Hf₀.₅Zr₀.₅O₂:Sc (Pca2₁, 6.25% cation-site substitution, 1.56% of O sites vacant for charge balance), (001) film, ε_xx = ε_yy = +3%, single SQS cell (Hf₁₅Zr₁₅Sc₂O₆₃) / r²SCAN+rVV10 (remark: not checked against measurements) / mean static dielectric constant at fixed strain 26.4 / static relative permittivity ε_r along the film normal at constant strain 27.3 / mean electronic dielectric constant 4.83 / ε_a at fixed strain (static, long axis) 21.4 / clamped static relative permittivity along b 30.5 / low-frequency dielectric constant along [001], the polar axis, at constant strain 27.3
monoclinic (P21/c) ZrO2 with Sm on 12.5% of the cation sites and compensating vacancies on 3.12% of the O sites, stress-free, one quasi-random Zr28Sm4O62 cell / PBEsol / mean static dielectric constant at fixed strain 20.7 / minimum principal static dielectric constant (clamped, constant strain) 17.7 / intermediate principal clamped static permittivity ε^S 21.3 / largest principal static dielectric constant at fixed strain 23.1
monoclinic (P21/c) ZrO₂ where Al and Si occupy 6.25% and 3.12% of the cation sites and compensating vacancies occupy 1.56% of the O sites, unstressed, disorder represented by a single Zr₂₉Al₂SiO₆₃ quasirandom cell / LDA / mean static dielectric constant at fixed strain 18.7 / minimum principal static dielectric constant (clamped, constant strain) 16.5 / intermediate principal clamped static permittivity ε^S 18.6 / largest principal static dielectric constant at fixed strain 21.0
monoclinic (P21/c) HfO₂ where Gd and Si occupy 6.25% and 3.12% of the cation sites and compensating vacancies occupy 1.56% of the O sites, unstressed, disorder represented by a single Hf₂₉Gd₂SiO₆₃ quasirandom cell / LDA / mean static dielectric constant at fixed strain 17.5 / minimum principal static dielectric constant (clamped, constant strain) 14.8 / intermediate principal clamped static permittivity ε^S 17.7 / largest principal static dielectric constant at fixed strain 20.1
Hf₀.₅Zr₀.₅O₂:La (Pca2₁, 6.25% cation-site substitution, 1.56% of O sites vacant for charge balance), (111) film, ε_xx = ε_yy = -1%, single SQS cell (Hf₁₅Zr₁₅La₂O₆₃) / r2SCAN (remark: not checked against measurements) / mean static dielectric constant at fixed strain 24.2 / static relative permittivity ε_r along the film normal at constant strain 25.6 / mean electronic dielectric constant 4.84 / ε_a at fixed strain (static, long axis) 21.9 / clamped static relative permittivity along b 25.0 / low-frequency dielectric constant along [001], the polar axis, at constant strain 25.7
tetragonal (P42/nmc) Hf0.5Zr0.5O2 with Si on 6.25% of the cation sites, clamped to the polar phase's (001) plane at -2% biaxial strain, in its own lowest orientation, one quasi-random Hf15Zr15Si2O64 cell / r2SCAN (remark: the same calculation in r2SCAN+rVV10 missed its lab check; the tetragonal cell is distorted, and is tetragonal only on average) / mean static dielectric constant at fixed strain 25.1 / mechanically clamped static dielectric constant in the film's thickness direction, with the fourfold axis in that direction 20.6 / minimum principal static dielectric constant (clamped, constant strain) 20.3 / intermediate principal clamped static permittivity ε^S 24.4 / largest principal static dielectric constant at fixed strain 30.5
polar orthorhombic (Pca21) ZrO2 with Ca on 3.12% of the cation sites and compensating vacancies on 1.56% of the O sites, (001) film at 0% biaxial strain, one quasi-random Zr31CaO63 cell / LDA (remark: not checked against measurements) / mean static dielectric constant at fixed strain 24.7 / static relative permittivity ε_r along the film normal at constant strain 26.8 / mean electronic dielectric constant 5.42 / ε_a at fixed strain (static, long axis) 21.1 / clamped static relative permittivity along b 26.1 / low-frequency dielectric constant along [001], the polar axis, at constant strain 26.8
perovskite SrTiO₃ supercell of 8 formula units with 2 Sr replaced by Y and another 1 Sr removed, lowest arrangement found, stress-free, space group Pmm2, pseudocubic axes a ≤ b ≤ c, single domain at 0 K and fixed strain / LDA (remark: the same calculation in r2SCAN+rVV10 missed its lab check; the cell is polar, so this may be a frozen ferroelectric's response; omits the quantum motion that keeps real SrTiO3 non-polar) / mean static relative permittivity 58.8 / total (electronic + ionic) dielectric constant along a 73.3 / b-axis static k value 77.1 / static ε_r along c 26.2
monoclinic (P21/c) HfO2 with Nd on 6.25% of the cation sites and compensating vacancies on 1.56% of the O sites, clamped to the polar phase's (001) plane at -2% biaxial strain, in its own lowest orientation, one quasi-random Hf30Nd2O63 cell / r²SCAN+rVV10 (remark: not checked against measurements) / mean static dielectric constant at fixed strain 17.1 / out-of-plane static permittivity at fixed strain, long axis along the film normal and twofold axis in plane 15.0 / mean electronic dielectric constant 4.61 / minimum principal static dielectric constant (clamped, constant strain) 14.7 / intermediate principal clamped static permittivity ε^S 17.8 / largest principal static dielectric constant at fixed strain 18.7
t-phase HfO₂ (space group P42/nmc) with 6.25 cation% Ti, in-plane cell vectors of the polar phase's (001) plane scaled by -2% biaxial strain, own orientation of lowest energy, one special quasi-random Hf₃₀Ti₂O₆₄ cell / LDA (remark: the same calculation in r2SCAN+rVV10 missed its lab check; the tetragonal cell is distorted, and is tetragonal only on average) / mean static dielectric constant at fixed strain 30.9 / mechanically clamped static dielectric constant in the film's thickness direction, with the fourfold axis in that direction 19.6 / minimum principal static dielectric constant (clamped, constant strain) 19.4 / intermediate principal clamped static permittivity ε^S 31.3 / largest principal static dielectric constant at fixed strain 41.9
monoclinic (P21/c) HfO2 with Ba on 6.25% of the cation sites and compensating vacancies on 3.12% of the O sites, clamped to the polar phase's (001) plane at 0% biaxial strain, in its own lowest orientation, one quasi-random Hf30Ba2O62 cell / r2SCAN (remark: not checked against measurements) / mean static dielectric constant at fixed strain 19.0 / out-of-plane static permittivity at fixed strain, long axis along the film normal and twofold axis in plane 16.2 / mean electronic dielectric constant 4.51 / minimum principal static dielectric constant (clamped, constant strain) 15.8 / intermediate principal clamped static permittivity ε^S 20.5 / largest principal static dielectric constant at fixed strain 20.7
TiO₂ (rutile), (001) epi film, 50% of full strain to MoO₂, SG I4̄, ideal rutile axes a ≤ b, single domain, 0 K, const. strain / LDA (remark: the same calculation in r2SCAN+rVV10 missed its lab check; undoped rutile TiO2 comes out much too soft) / mean static relative permittivity 174 / out-of-plane static κ 267 / total (electronic + ionic) dielectric constant along a 128 / b-axis static k value 128 / static ε_r along c 267
tetragonal (P42/nmc) ZrO2 with Y on 6.25% of the cation sites and Ta on 6.25% of the cation sites, clamped to the polar phase's (001) plane at 0% biaxial strain, in its own lowest orientation, one quasi-random Zr28Y2Ta2O64 cell / r²SCAN+rVV10 (remark: this method missed its lab check) / mean static dielectric constant at fixed strain 57.7 / clamped out-of-plane static dielectric constant with the c axis lying in the film plane 86.5 / minimum principal static dielectric constant (clamped, constant strain) 19.6 / intermediate principal clamped static permittivity ε^S 66.8 / largest principal static dielectric constant at fixed strain 86.7
Hf₀.₅Zr₀.₅O₂:Al (18.8 cat%) in the monoclinic P21/c phase with compensating V_O on 4.69% of sites, unstressed, disorder represented by a single Hf₁₃Zr₁₃Al₆O₆₁ quasirandom cell / r²SCAN+rVV10 / mean static dielectric constant at fixed strain 18.5 / minimum principal static dielectric constant (clamped, constant strain) 15.8 / intermediate principal clamped static permittivity ε^S 19.3 / largest principal static dielectric constant at fixed strain 20.4
tetragonal (P42/nmc) ZrO2 with Dy on 6.25% of the cation sites and compensating vacancies on 1.56% of the O sites, stress-free, one quasi-random Zr30Dy2O63 cell / r2SCAN (remark: the same calculation in r2SCAN+rVV10 missed its lab check) / mean static dielectric constant at fixed strain 47.1 / minimum principal static dielectric constant (clamped, constant strain) 20.7 / intermediate principal clamped static permittivity ε^S 58.6 / largest principal static dielectric constant at fixed strain 61.9
monoclinic (P21/c) ZrO2 with Gd on 12.5% of the cation sites and compensating vacancies on 3.12% of the O sites, clamped to the polar phase's (111) plane at +2% biaxial strain, in its own lowest orientation, one quasi-random Zr28Gd4O62 cell / r²SCAN+rVV10 (remark: not checked against measurements) / mean static dielectric constant at fixed strain 20.8 / static permittivity normal to the film at fixed strain, with its long axis at about 55° to the film's normal, its twofold axis at about 55° to the film's normal and the normal within its obtuse angle 21.1 / mean electronic dielectric constant 4.86 / minimum principal static dielectric constant (clamped, constant strain) 18.2 / intermediate principal clamped static permittivity ε^S 21.3 / largest principal static dielectric constant at fixed strain 22.8
tetragonal (P42/nmc) HfO2 with Mg on 3.12% of the cation sites and compensating vacancies on 1.56% of the O sites, stress-free, one quasi-random Hf31MgO63 cell / r²SCAN+rVV10 (remark: this method missed its lab check; the tetragonal cell is distorted, and is tetragonal only on average; the cell is held, and may deform if free; linear only in small fields) / mean static dielectric constant at fixed strain 68.8 / minimum principal static dielectric constant (clamped, constant strain) 18.6 / intermediate principal clamped static permittivity ε^S 72.5 / largest principal static dielectric constant at fixed strain 115.2
cation-anion co-doped m-ZrO₂ (P21/c), Sc on 3.12% of cation sites, F on 1.56% of anion sites, unstressed, disorder represented by a single Zr₃₁ScO₆₃F quasirandom cell / HSE06 / mean static dielectric constant at fixed strain 19.0 / minimum principal static dielectric constant (clamped, constant strain) 16.1 / intermediate principal clamped static permittivity ε^S 19.7 / largest principal static dielectric constant at fixed strain 21.2
Hf₀.₅Zr₀.₅O₂:Y (Pca2₁, 12.5% cation-site substitution, 3.12% of O sites vacant for charge balance), (111) film, ε_xx = ε_yy = +2%, single SQS cell (Hf₁₄Zr₁₄Y₄O₆₂) / r2SCAN (remark: not checked against measurements; the polar phase is strongly distorted; linear only in small fields) / mean static dielectric constant at fixed strain 32.5 / static relative permittivity ε_r along the film normal at constant strain 30.6 / ε_a at fixed strain (static, long axis) 23.8 / clamped static relative permittivity along b 30.7 / low-frequency dielectric constant along [001], the polar axis, at constant strain 43.1
anatase cell of 24 TiO₂ units in which scandium replaces 2 of the titanium atoms and 1 oxygen atom is missing, lowest arrangement found, stress-free, space group Pmm2, the ideal anatase cell's axes a ≤ b, single domain at 0 K and fixed strain / r²SCAN+rVV10 with PBEsol's Born charges and ε∞ (remark: this method missed its lab check) / mean static relative permittivity 44.8 / total (electronic + ionic) dielectric constant along a 60.1 / b-axis static k value 49.8 / static ε_r along c 24.4
polar orthorhombic ZrO₂ containing Ge on 6.25% of cation sites and uncompensated V_O on 1.56% of O sites, unstressed, disorder represented by a single Zr₃₀Ge₂O₆₃ quasirandom cell / PBEsol (remark: not checked against measurements) / mean static dielectric constant at fixed strain 29.2 / mean electronic dielectric constant 5.54 / ε_a at fixed strain (static, long axis) 27.4 / clamped static relative permittivity along b 29.7 / low-frequency dielectric constant along [001], the polar axis, at constant strain 30.6
t-phase Hf₀.₅Zr₀.₅O₂ (P42/nmc) with 6.25% Y (cation-site basis) and 1.56% compensating O vacancies (O-site basis), in-plane cell vectors of the polar phase's (001) plane scaled by 0% biaxial strain, own orientation of lowest energy, one special quasi-random Hf₁₅Zr₁₅Y₂O₆₃ cell / r2SCAN (remark: the same calculation in r2SCAN+rVV10 missed its lab check; the tetragonal cell is distorted, and is tetragonal only on average; linear only in small fields) / mean static dielectric constant at fixed strain 46.3 / clamped out-of-plane static dielectric constant with the c axis lying in the film plane 62.1 / minimum principal static dielectric constant (clamped, constant strain) 21.4 / intermediate principal clamped static permittivity ε^S 34.8 / largest principal static dielectric constant at fixed strain 82.8
rutile-type TiO₂ with 1 Al on the Ti sublattice and 1 F on the O sublattice per 8-formula-unit cell, lowest-energy configuration found, (110) film epitaxially strained to MoO₂, space group P1, ideal rutile axes with a ≤ b, single domain at 0 K and constant strain / PBEsol (remark: the same calculation in r2SCAN+rVV10 missed its lab check; the cell is polar, so this may be a frozen ferroelectric's response; undoped rutile TiO2 comes out much too soft) / mean static relative permittivity 58.7 / out-of-plane static κ 54.9 / total (electronic + ionic) dielectric constant along a 45.8 / b-axis static k value 51.0 / static ε_r along c 79.3
tetragonal (P42/nmc) ZrO2 with Ge on 6.25% of the cation sites, clamped to the polar phase's (001) plane at +3% biaxial strain, in its own lowest orientation, one quasi-random Zr30Ge2O64 cell / r²SCAN+rVV10 (remark: this method missed its lab check; the tetragonal cell is distorted, and is tetragonal only on average) / mean static dielectric constant at fixed strain 18.8 / clamped out-of-plane static dielectric constant with the c axis lying in the film plane 20.5 / minimum principal static dielectric constant (clamped, constant strain) 14.6 / intermediate principal clamped static permittivity ε^S 20.6 / largest principal static dielectric constant at fixed strain 21.2